ZrSiO4 in I41/amd by PBEsol => magnetic moment per atom 0.00 Bohr magnetons per atom
cubic V2Sm2O7 in Fd-3m, No. 227 by r2SCAN+U (remark: 4f moments left out) => magnetic moment per atom 0.18 Bohr magnetons per atom
monoclinic Ni7O10 in P2/m, No. 10 by r2SCAN+U => magnetic moment per atom 0.00 Bohr magnetons per atom
alpha-terbium metaborate by r²SCAN (remark: 4f moments left out) => magnetic moment per atom 0.00 Bohr magnetons per atom
trigonal Ga4Mn12Ba4K3As16 in P-3m1, No. 164 by r²SCAN => magnetic moment per atom 0.00 Bohr magnetons per atom
triclinic NbAgCs2Te4 in P-1, No. 2 by r2SCAN+rVV10 => magnetic moment per atom 0.00 Bohr magnetons per atom
hexagonal V2MgN3 in P6_3/mcm, No. 193 by r²SCAN (remark: the magnetic order is undecided) => magnetic moment per atom 0.01 Bohr magnetons per atom
LaSeS in Pnma by r²SCAN => magnetic moment per atom 0.00 Bohr magnetons per atom